{"formula": "wurtzite AlN", "sg": "P63mc", "case": "Si on Al's site next to a vacancy of Al, charge -1, spin 1/2, about C1 symmetry, nucleus: Al with 4 N at 1.87 to 1.90 Å, 1.87 Å from the atom with the most spin, the lower in isotropic coupling's size of 2 such", "xc": "r2SCAN on HSE06 geometries", "remark": "the isotropic part lacks core polarization", "isotropic ²⁷Al hyperfine coupling a [MHz]": -28.1, "axial ²⁷Al hyperfine coupling b (A∥ = a + 2b) [MHz]": 1.04}
{"formula": "θ-Al2O3", "sg": "C2/m", "case": "vacancy of O next to a vacancy of O, charge +1, spin 1/2, on the O site with 3 Al at a mean 1.83 Å and the O site with 3 Al at a mean 1.79 Å, about C1 symmetry, nucleus: Al with 5 O at 1.84 to 1.98 Å, 3.32 Å from the atom with the most spin", "xc": "HSE", "remark": "this charge is never the stable one; the isotropic part lacks core polarization", "isotropic ²⁷Al hyperfine coupling a [MHz]": 76.9, "axial ²⁷Al hyperfine coupling b (A∥ = a + 2b) [MHz]": 7.58}